Calculated properties

wurtzite GaN (P63mc), Ca on Ga's site next to Fe on Ga's site, charge 0, spin 2, about Cs symmetry, nucleus: Ga with 4 N at 1.94 to 1.96 Å, 3.21 Å from the atom with the most spin, mean of 2 alike by PBEsol on HSE06 geometries (remark: the isotropic part lacks core polarization) => isotropic hyperfine parameter a(⁶⁹Ga) 13.2 MHz, anisotropic part (A∥ − a_iso)/2 of the ⁶⁹Ga hyperfine interaction 1.78 MHz
GeO2 film on the Ge(001) substrate in model 2, O atom (bonded to 2 Ge at 1.75 Å with an angle of 123°; 3.7 Å from the defect's centre; 1.8 Å into the amorphous GeO2 from the interface) at a Ge dangling bond (backed by three Ge) (charge 0; spin moment 1 μB; at the interface) in a stack by PBEsol ΔSCF on HSE06 geometries (remark: atoms' shifts narrowly missed their lab check; one small model of the interface; the mean of any spin-split line) => ΔEB(O 1s) relative to the same atom in the defect-free system -0.15 eV
hexagonal molybdenum phosphide (MoP) (P-6m2, no. 187), V_P–C complex, C adjacent to 6 Mo by PBEsol on rescaled r²SCAN geometries (remark: not checked against measurements) => ZPE-uncorrected E_bind(C_i–vacancy) with attraction taken as positive 4.65 eV, C–vacancy binding energy (relative to interstitial C, positive for attraction, with r2SCAN ZPE correction) 4.67 eV
clean Ir(111), band of the bend of OH bonded to two Ir (2 modes per cell) at the reacting site before the step OH* → O* + H* (earlier: OH is adsorbed alone), cell covering 1.0 square nanometres by rev-vdW-DF2 (remark: not checked against measurements) => infrared intensity per cell for polarization perpendicular to the surface 58 km/mol
ferroelectric orthorhombic hafnium oxide, N_O–Sc_Hf complex, most stable configuration of each charge state by r2SCAN (remark: the supercell may bias an open shell's anisotropy; not checked against measurements) => lowest eigenvalue of the elastic dipole tensor in charge state +3, with the Fermi level at the VBM (positive for lattice expansion) 2.6 eV, elastic dipole tensor, middle principal component, q = +3, EF at VBM, positive if the defect expands the lattice 10.1 eV, P_max(q = +3, EF = E_VBM), largest eigenvalue of the elastic dipole tensor (positive = expansion) 16.6 eV
β-Si3N4(0001) with 6.0 NH2 and 6.0 NH per nm², Ni atom (in C5H5Ni; bonded to 2 C, and to 3 N of the surface) of the adsorbed product of the step N-H* + NiCp2 → N-Ni(C5H5)* + CpH, coverage 0.67 per nm² by PBEsol ΔSCF on r²SCAN+rVV10 geometries (remark: not checked against measurements; the product may have lower forms; less sure, as electrons probably drifted into a level that the hole pulls down; functionals disagree widely; less sure for a transition metal in a compound) => ΔEB(Ni 2p3/2) relative to Ni bound to 4 C in Ni(CO)4(g) -4.94 eV
clean Pt(111), ordered monolayer of the thiol C7H8S (R-SH → RS* + ½ H2, R = benzyl), 1-molecule cell, 3.75 molecules/nm² by rev-vdW-DF2 => average number of bonds between adsorbate and surface, Nb 2 per molecule, mean molecule–substrate sulfur–platinum bond distance 2.30 angstrom
wurtzite BeO with 8.33% Mg on the cation sublattice, zero stress, single Be44Mg4O48 SQS, lowest-energy unconstrained switching path found, 48 f.u. reversed by r2SCAN (remark: not checked against measurements) => switching barrier Eb 43.2 meV per formula unit
wurtzite AlN (P63mc), Zr on Al's site next to Zr on Al's site, charge +1, spin 1/2, about Cs symmetry, nucleus: Al with 4 N at 1.88 to 1.89 Å, 5.33 Å from the atom with the most spin by PBEsol on HSE06 geometries => aluminum-27 nuclear quadrupole coupling eQV_zz/h 1.42 MHz, ∫(ρ↑ − ρ↓) dV over the atom's Voronoi cell 0.004 electrons
RuAl (Pm-3m), randomly placed Sb atoms on Al sites, 25.0 per 100 lattice sites, or 50% of the Al sites by r²SCAN on PBEsol geometries => estimated relative weight of Ru states in the Fermi-level PDOS 80 %, estimated relative weight of Al states in the Fermi-level PDOS 3 %, estimated relative weight of Sb states in the Fermi-level PDOS 16 %
the reaction AlH(CH3)2* → Al(CH3)2* + H* on Al-terminated γ-TiAl(110) precovered with 17.5 F per nm², 1.37 nm² cell by harmonic transition-state theory on r²SCAN+rVV10//rev-vdW-DF2 (remark: the same calculation in rev-vdW-DF2 missed its lab check on clean surfaces' barriers; the surface itself rearranges; an adsorbed state may be short-lived; it may split as it lands; the layer has a lower arrangement that the search missed; the barrier may be too high, as the path starts above the reactants' lowest state; the layer rearranges into a higher form than its reference, and a lower one may exist; the search may have missed a lower arrangement of the layer; may include a further rebuilding of the surface; the slab's lower magnetic state isn't used) => log10 of the forward rate coefficient in s⁻¹ at 200 °C 0.3, log10 of the forward rate coefficient in s⁻¹ at 300 °C 2.5, log10 of the forward rate coefficient in s⁻¹ at 400 °C 4.1
Al(CH3)2Cl adsorbed on Al-terminated θ-CuAl2(001) precovered with 3.8 (Cp) per nm², 1.83 nm² of surface per periodic cell by RPBE//rev-vdW-DF2 (remark: the same calculation in rev-vdW-DF2 missed its lab check on clean surfaces; the surface itself rearranges; an adsorbed state may be short-lived; the search may have missed a lower arrangement of the layer) => energy of adsorption (negative = exothermic) -0.07 eV
the reaction Ru(CH2CHCHCH2)(CO)3* → Ru(CH2CHCHCH2)(CO)2* + CO* on Ru(0001) precovered with 10.1 O per nm², 1.59 nm² cell by r²SCAN+rVV10//rev-vdW-DF2 (remark: the same calculation in rev-vdW-DF2 missed its lab check on clean surfaces' barriers; a ligand is bound by another atom than usual; the barrier may be too high, as the path starts above the reactants' lowest state; the saddle has no imaginary mode on a rigid slab) => activation energy from the adsorbed reactant 0.49 eV
Mo–O bond scission in MoO2(OH)-OMoO2OH, a molecular model of MoO3, via acidic hydrolysis with H3O⁺ in water, hydrolytic pathway, 1 M etchant, 2 added explicit waters by PBE0-D3(BJ)/SMD//B3LYP-D4 (remark: this method missed its lab check; the metal has fewer neighbors than in many solids, so may react far more easily than its film; the metal may hold too few waters; ωB97M-V's barriers on metals are below measured ones; forms with a further bridge, which can be much lower, were left out) => maximum Gibbs energy rise from the reactants or any minimum to a later transition state at 25 °C 63.6 kJ mol⁻¹, log10 k (Eyring, per bond, k in s⁻¹, 25 °C, 1 M etchant) 1.7
interfacial Si vacancy (V_Si) at SiO2/Si(001), model 3, 0.5 Å into the Si from interface 1, at a site bonded to 4 Si by TASK (remark: one site in one model; includes a wider rearrangement of the stack; its rebonding leaves an atom further out short of a bond; the same calculation in HSE06 missed its lab check) => effective Hubbard correlation energy U of the defect at charge -1 -0.24 eV
oxidation of the Si–Si bond in the silicon cluster model SiF3-SiH3 by HO2⁻ in aqueous solution, 3 additional explicit water molecules, 1 M etchant, stepwise oxidation by ωB97M-V/SMD//B3LYP-D4 (remark: this method missed its lab check) => Eel(TS1) − Eel(separated reactants) for Si–O bond formation with 2 H transfers -31.0 kJ mol⁻¹, relative electronic energy of the first intermediate (adduct, separated reactants = 0) -134.5 kJ mol⁻¹, electronic energy of the second transition state relative to the separated reactants (Si-O forms and 3 H transfers) -60.8 kJ/mol, ΔE_elec of INT2 (adduct) vs. separated reactants -105.2 kJ mol⁻¹, electronic energy change from the separated reactants to transition state 3 (Si-O bond dissociation) -102.1 kJ mol⁻¹
monoclinic zirconia (P2_1/c, no. 14), La_Zr–Sc_Zr complex, charge -1, spin 1/2, about C1 symmetry, nucleus: Sc with 7 O at 2.03 to 2.66 Å, part of the defect, 2.04 Å from the atom with the most spin by HSE06 (remark: transition-metal guests' couplings missed their lab check; this charge is never the stable one) => a_iso(⁴⁵Sc) -12.0 MHz, axial anisotropic part b of the scandium-45 hyperfine tensor (A∥ = a + 2b) 0.88 MHz
Y-doped polar orthorhombic HfO2 (Pca2₁) with Y on 12.5% of cation sites, compensating vacancies on 3.12% of O sites, and the dopants filling adjacent cation planes normal to b in turn, stress-free Hf28Y4O62 supercell, uniform polarization switching through the Pbcm phase, oxygen passing through the cation planes by HSE06 on r²SCAN+rVV10 geometries => computed bandgap (at the transition state) 5.0 eV
amorphous In-Ga-Zn oxide (In:Ga:Zn = 3:2:1), O atom (bonded to 2 In, 1 Ga and 1 Zn; 2.65 Å from the defect) at interstitial H (charge -1; as H on metal; nearest metals In at 1.9 Å, In at 2.2 Å, In at 2.7 Å, In at 2.8 Å and Ga at 2.9 Å) by LAK on r²SCAN geometries (remark: such values missed their lab check; a learned potential made the glass; usually not the lowest form at this charge; the sign means little, as η is near 1) => NQCC C_Q for ¹⁷O 1.41 MHz
BiSbTe3 (P2/m), interstitial Cu, an ordered alloy, with the pure elements as reservoirs by rev-vdW-DF2 with HSE06 band edges (remark: an unsure finite-size correction; a lower state may be missing; not checked against measurements) => formation energy (EF = Eg/2) 0.56 eV, ground-state defect charge for EF − EV = Eg/2 1 e
MoO2Br2 on Si-precovered (8.9 nm⁻²), Si-terminated Mo3Si(110), 1.35 nm² of surface per periodic cell by rev-vdW-DF2 => q_Bader(ads) -2.58 e, work-function difference between the surface with and without the adsorbate 0.23 eV, highest harmonic vibrational frequency of the adsorbate 658 cm^-1
h-boron nitride (P6_3/mmc, no. 194), O_N–H_i complex, at the measured lattice, charge +1, spin 1/2, about Cs symmetry, nucleus: B with 1 H at 1.35 Å, 2 N at 1.45 Å and 1 O at 1.55 Å, 1.35 Å from the atom with the most spin by r²SCAN on HSE06 geometries => nuclear quadrupole coupling constant of ¹¹B -2.15 MHz, ∫(ρ↑ − ρ↓) dV over the atom's Voronoi cell 0.048 electrons
alpha-Al2O3 (R-3c), Ge on Al's site next to La on Al's site, charge 0, spin 1/2, about C1 symmetry, nucleus: Al with 6 O at 1.80 to 2.01 Å, 3.03 Å from the atom with the most spin by HSE06 (remark: this charge is never the stable one) => aluminum-27 nuclear quadrupole coupling eQV_zz/h 5.76 MHz, EFG asymmetry parameter η 0.61, ∫(ρ↑ − ρ↓) dV over the atom's Voronoi cell -0.001 electrons, integrated p spin density inside the atomic PAW sphere -0.001 electrons
insertion reaction MoOCl3 + SiF2 → MoO(SiClF2)Cl2 in the gas phase by transition-state theory with Eckart tunneling on CCSD(T)//ωB97X-D3(BJ) (remark: the same calculation in ωB97M-V missed its lab check on rates; in ωB97M-V at 300 °C it's limited by collisions, so only an upper bound; overstated, as the saddle lies below the reactants; may be far slower at low pressure; its basis overbinds saddles with such heavy atoms, so the barrier is probably too low) => log10 k at 100 °C (high-pressure limit, k in cm³ molecule⁻¹ s⁻¹) -9.5, log10 k at 200 °C (high-pressure limit, k in cm³ molecule⁻¹ s⁻¹) -9.5, log10 k at 300 °C (high-pressure limit, k in cm³ molecule⁻¹ s⁻¹) -9.4, log10 k at 400 °C (high-pressure limit, k in cm³ molecule⁻¹ s⁻¹) -9.4
bond-breaking step CH3OH* → CH3O* + H* on oxygen-precovered molybdenum (110), 10.7 O nm⁻², 1.12 nm² of surface per periodic cell by harmonic transition-state theory on optB88-vdW//rev-vdW-DF2 (remark: the same calculation in rev-vdW-DF2 missed its lab check on clean surfaces' barriers; the layer has a lower arrangement that the search missed) => log10 of the forward rate coefficient in s⁻¹ at 200 °C 6.8, log10 of the forward rate coefficient in s⁻¹ at 300 °C 7.8, log10 of the forward rate coefficient in s⁻¹ at 400 °C 8.5
SiO2(101) (α-cristobalite, 4.9 F nm⁻²), surface Si atom (bonded to 3 O and F, and to N of the adsorbate; 1.1 Å below the adsorbate-free surface's top heavy atom) beside intact adsorbed Hf(NEtMe)4, adsorbate coverage of 0.61 per nm² by HSE06 ΔSCF on r²SCAN+rVV10 geometries (remark: its lab check passed, but had no case like this) => Si 2p3/2 core ionization energy (relative to the vacuum level of the surface with no adsorbate, calibrated using one experimental peak) 109.42 eV, Si 2p3/2 core-level shift with respect to the substrate line -0.42 eV
HO2⁻-mediated cleavage of the Si-N bond of the silicon nitride cluster model Si(NH2)F2-N(SiH3)2 in water, the O-O bond of HO2⁻ staying intact, associative pathway, 3 additional explicit waters, etchant concentration 1 mol/L by PBE0-D3(BJ)/SMD//B3LYP-D4 (remark: this method missed its lab check) => ΔG(TS5) vs. separated reactants (H transfer, 25 °C) -9.5 kJ mol⁻¹, relative free energy ΔG of the adduct IM5 at 25 °C (separated reactants taken as zero) -8.4 kJ mol⁻¹, relative free energy of TS6 (Si-N scission, 25 °C, isolated reactants = 0) 0.1 kJ mol⁻¹, Gibbs free energy of the product complex relative to the separated reactants at 25 °C -64.1 kJ mol⁻¹
amorphous oxide of In and Ga in the atomic ratio 1:1, Ga atom (bonded to 4 O; 3.88 Å from the defect) at interstitial H (charge -1; as a hydroxyl; nearest metals Ga at 2.3 Å, Ga at 2.5 Å, In at 2.6 Å, Ga at 2.6 Å and In at 2.9 Å) by LAK on r²SCAN geometries (remark: such values missed their lab check; a learned potential made the glass; metals trap two of the electrons, and in HSE06 such forms are almost never as stable as charge +1; includes a lasting rearrangement of the glass; the sign means little, as η is near 1) => ⁷¹Ga C_Q -12.9 MHz
underdense amorphous InGaZnO4 of density 5.24 g/cm³, In atom (bonded to 5 O; 3.12 Å from the defect) at interstitial H (charge +1; as a hydroxyl; nearest metals Ga at 2.4 Å, Ga at 2.6 Å, In at 2.8 Å, In at 3.1 Å and Zn at 3.3 Å) by r2SCAN (remark: such values missed their lab check, which had only other elements; a learned potential made the glass; includes a lasting rearrangement of the glass) => ¹¹⁵In quadrupole coupling C_Q (eQV_zz/h) 231 MHz, EFG asymmetry parameter η 0.67
LaF3(0001) surface, ligand transfer F* + BF2Cl → Cl* + BF3, which hands Cl to a top La atom (originally bonded to 9 F), simulation cell with a 1.33 nm² cross-section parallel to the surface by ωB97M-V//r²SCAN+rVV10 (remark: not checked against measurements) => relative energy of the most stable bound configuration found, referenced to the separated reactants -2.19 eV, energy change from the most tightly bound state found to the separated products 1.33 eV
single Fe adatom on bare CoSi2(111), ending in a Si-Co-Si trilayer by rev-vdW-DF2 (remark: the same calculation in r2SCAN+rVV10 missed its lab check on metal adatoms) => adsorption energy relative to the free atom (negative = bound) -5.397 eV
C2H4* dissociation to 2 CH2* on the Al termination of NiAl(100) by r²SCAN+rVV10//rev-vdW-DF2 (remark: not checked against measurements) => reaction energy with each species adsorbed separately -0.43 eV